First-principles data

HSE06 on r2SCAN geometries predicts that the CTB on (111) in cubic C (Fd-3m, cubic) (2% biaxial tensile strain in the plane) (remark: not checked against measurements) has a fault energy per unit area of 193 mJ/m².
HSE06 on r2SCAN geometries gives the CTB on (111) in cubic AsIn (F-43m, cubic) (rotational twin, under 2% in-plane biaxial compression) (remark: not checked against measurements) a fault energy per unit area of 10.0 mJ/m².
PBEsol on r2SCAN geometries predicts that the antiphase boundary on (112) in CuZn (Pm-3m) (with a shift of 1/2[11-1]) (remark: the same calculation in r2SCAN missed its lab check) has a fault energy per unit area of 120 mJ/m².
r²SCAN predicts that the intrinsic stacking fault on (111) in Si (Fd-3m) has a fault energy per unit area of 54.6 mJ/m² and an unrelaxed fault energy of 58.4 mJ/m².
HSE06 on r2SCAN geometries predicts that the extrinsic stacking fault (ESF) on (111) in cubic BP (F-43m, cubic) (remark: not checked against measurements) has a fault energy per unit area of 47.5 mJ/m².
HSE06 on r2SCAN geometries gives the (110) antiphase boundary in cubic GaP (F-43m, cubic) (after in-plane rigid-body translation from the ideal configuration) (remark: not checked against measurements) a fault energy per unit area of 590 mJ/m².
HSE06 on r2SCAN geometries gives the coherent twin on (111) whose composition plane is an anion layer in cubic PbTe (Fm-3m, cubic) (remark: not checked against measurements) a fault energy per unit area of 69.5 mJ/m².
LDA on r2SCAN geometries predicts that the (110) antiphase boundary in cubic CSi (F-43m, cubic) (electron-doped to 10×10²⁰ free carriers/cm³, after lateral sliding from ideal registry) (remark: not checked against measurements) has a fault energy per unit area of 2088 mJ/m².
HSE06 on r2SCAN geometries predicts that the CTB on (111) in cubic AlP (F-43m, cubic) (rotation twin) (remark: not checked against measurements) has a fault energy per unit area of 7.7 mJ/m².
RPBE on r2SCAN geometries gives the (110) antiphase boundary in cubic AlRh (Pm-3m, cubic) (strain ε⊥ = −3% (compressive), shift vector 1/2[1-11], after in-plane sliding from the ideal registry, incl. work against constant stress σ⊥) (remark: the same calculation in r2SCAN missed its lab check) a fault energy per unit area of 832 mJ/m².
HSE06 on r2SCAN geometries gives the I2 stacking fault on (0001) in hexagonal GaN (P63mc, hexagonal) (3% compressive strain normal to the plane, including the work done against the constant normal stress) (remark: not checked against measurements) a fault energy per unit area of 92.5 mJ/m².
PBEsol on r2SCAN geometries predicts that the I2 stacking fault on (0001) in a random wurtzite Al0.833Y0.167N alloy (segregation not included) (remark: the same calculation in r2SCAN missed its lab check; one plane may not have kept its fault) has a fault energy of 312 mJ/m².
LDA on r2SCAN geometries predicts that the CTB on (111) in cubic TeZn (F-43m, cubic) (rotation twin) (remark: not checked against measurements) has a fault energy per unit area of 11.4 mJ/m².
RPBE on r2SCAN geometries predicts that the coherent twin boundary on (111) in Pt (Fm-3m) (under 3% compressive strain along the plane's normal, counting the work against that constant stress) (remark: not checked against measurements) has a fault energy per unit area of 180 mJ/m².
LDA on r2SCAN geometries predicts that the I2 stacking fault on (0001) in BN (P63mc) has a fault energy per unit area of -227 mJ/m².
PBEsol on r2SCAN geometries predicts that the extrinsic stacking fault (ESF) on (111) in cubic CdSe (F-43m, cubic) (remark: not checked against measurements) has a fault energy per unit area of 3.2 mJ/m².
PBEsol on r2SCAN geometries predicts that the I1 stacking fault on (0001) in hexagonal Hf (P63/mmc, hexagonal) (3% compressive strain normal to the plane, including the work done against the constant normal stress) (remark: not checked against measurements) has a fault energy per unit area of 218 mJ/m².
HSE06 on r2SCAN geometries gives the (111) intrinsic stacking fault in cubic SeZn (F-43m, cubic) (3% compressive strain normal to the plane, including the work done against the constant normal stress) (remark: not checked against measurements) a fault energy per unit area of 20.4 mJ/m².
r²SCAN gives the I2 stacking fault on (0001) in a random hcp Ru0.75Re0.25 alloy (without segregation) (remark: this method missed its lab check) a fault energy of 642 mJ/m².
LDA on r2SCAN geometries predicts that the I2 stacking fault on (0001) in BeO (P63mc) (under 2% tensile biaxial strain in the plane) (remark: not checked against measurements) has a fault energy per unit area of 92.0 mJ/m².
RPBE on r2SCAN geometries gives the coherent twin boundary on (111) in Cu (Fm-3m) (under 2% compressive biaxial strain in the plane) (remark: not checked against measurements) a fault energy per unit area of 17.5 mJ/m².
HSE06 on r2SCAN geometries gives the (110) antiphase boundary in cubic AsGa (F-43m, cubic) (with in-plane displacement from the ideal configuration, normal strain ε⊥ = +3%, including work against constant σ⊥) (remark: not checked against measurements) a fault energy per unit area of 480 mJ/m².
r²SCAN predicts that the I1 stacking fault on (0001) in hexagonal OZn (P63mc, hexagonal) (3% out-of-plane tensile strain, with work against the resulting constant stress counted in the energy) (remark: not checked against measurements) has a fault energy per unit area of 27.0 mJ/m².
LDA on r2SCAN geometries predicts that the extrinsic stacking fault (ESF) on (0001) in hexagonal Os (P63/mmc, hexagonal) (remark: not checked against measurements) has a fault energy per unit area of 1219 mJ/m².